DFT results

methylated amorphous SiO2 (a model of SiOCH), with 2.8 Si-CH3 and 1.4 OH per nm², carrying the product of O-H* + WF6 → O-WF5* + HF, reaction WF5* + H2 → WHF4* + HF, 1.45 nm² cell, gas at 10 Pa | transition-state theory on ωB97M-V//r²SCAN+rVV10 (remark: not checked against measurements; one patch of a glass that a learned potential made; the slab may have a lower form) | Arrhenius activation energy of the reaction from the adsorbed state (250 °C): 1.84 eV | log10 of the rate constant of the reaction from the adsorbed state in s⁻¹ (250 °C): -8.3 | log10 of the reverse rate constant in s⁻¹ (250 °C): 7.0 | log10 of the reaction probability per collision (250 °C): -20.6
amorphous Si3N4 with 4.3 NH2 and 4.3 NH per nm², reaction [C2H3O2]* + Mo(PhEt)2 → [C2H3O2]Mo(PhEt)* + PhEt (Mo(PhEt)2 = bis(ethylbenzene)molybdenum) at a full inhibitor layer of acetic acid (bound by AcOH + NH2* → C2H3O2* + NH3; 4.3 per nm²), 1.16 nm² cell, gas at 10 Pa | transition-state theory on rev-vdW-DF2//r²SCAN+rVV10 (remark: not checked against measurements; crowded by its periodic images; from a constrained structure, not a true saddle; its edge-sharing tetrahedra may be unusually reactive; one patch of a glass that a learned potential made; the slab has a lower form; the top may be a constrained point on the way into the layer; with estimated vibrations) | Arrhenius activation energy of the reaction from the adsorbed state (250 °C): 2.39 eV | log10 of the rate constant of the reaction from the adsorbed state in s⁻¹ (250 °C): -11.5
clean W(110) surface, reaction Hf(NMe2)4 → C8H23HfN4* + H* (by C-H scission; Hf(NMe2)4 = tetrakis(dimethylamido)hafnium) at a full inhibitor layer of butyl(dimethylamino)dimethylsilane (bound by SiMe2(nBu)(NMe2) → SiC8H20N* + ½ H2; 2.0 per nm²), less one molecule per cell,, 1.48 nm² cell, gas at 10 Pa | transition-state theory on optB88-vdW//r²SCAN+rVV10 (remark: not checked against measurements; with estimated vibrations) | Arrhenius activation energy of the reaction from the adsorbed state (250 °C): 0.71 eV | log10 of the rate constant of the reaction from the adsorbed state in s⁻¹ (250 °C): 1.6 | log10 of the reaction probability per collision (250 °C): -8.5
amorphous Al2O3 film surface with an areal OH density of 7.2/nm², reaction O-H* + WCl5 → O-WCl4* + HCl at a full inhibitor layer of acetic acid (bound by AcOH + OH* → C2H3O2* + H2O; 5.4 per nm²), less one molecule per cell,, 1.11 nm² cell, gas at 10 Pa | transition-state theory on rev-vdW-DF2//r²SCAN+rVV10 (remark: not checked against measurements; from a constrained structure, not a true saddle; one patch of a glass that a learned potential made; the reference layer relaxed to a lower form; the slab has a lower form; with estimated vibrations) | Arrhenius activation energy of the reaction from the adsorbed state (400 °C): 3.06 eV | log10 of the rate constant of the reaction from the adsorbed state in s⁻¹ (400 °C): -9.0 | log10 of the reaction probability per collision (400 °C): -17.8
bare Cu(111), reaction Ru(EtCp)2 → C14H17Ru* + H* (by C-H scission; Ru(EtCp)2 = bis(ethylcyclopentadienyl)ruthenium) at a full inhibitor layer of acetic acid (bound by AcOH → C2H3O2* + ½ H2; 6.7 per nm²), less one molecule per cell,, 1.48 nm² cell, gas at 10 Pa | transition-state theory on r²SCAN+rVV10 (remark: not checked against measurements; an unconfirmed saddle; the inhibitors move aside, over an unknown barrier; with estimated vibrations) | Arrhenius activation energy of the reaction from the adsorbed state (250 °C): 1.53 eV | log10 of the prefactor of the reaction from the adsorbed state in s⁻¹ (250 °C): 13.9 | log10 of the rate constant of the reaction from the adsorbed state in s⁻¹ (250 °C): -0.9 | log10 of the reverse rate constant in s⁻¹ (250 °C): 8.2 | log10 of the reaction probability per collision (250 °C): -13.1
clean Ru(0001) surface, reaction [C2H3O2]* + MoO2Cl2 → Cl* + [C2H3O2]MoO2Cl* at a full inhibitor layer of acetic acid (bound by AcOH → C2H3O2* + ½ H2; 7.6 per nm²), less one molecule per cell,, 1.57 nm² cell, gas at 10 Pa | transition-state theory on optB88-vdW//r²SCAN+rVV10 (remark: not checked against measurements; from a constrained structure, not a true saddle; the adsorbed precursor is ionized, so this holds only at about one per cell; the top may be a constrained point on the way into the layer; with estimated vibrations) | Arrhenius activation energy of the reaction from the adsorbed state (400 °C): 0.25 eV | log10 of the rate constant of the reaction from the adsorbed state in s⁻¹ (400 °C): 10.3 | log10 of the forward rate per site in s⁻¹, ignoring the reverse reaction (400 °C): 2.7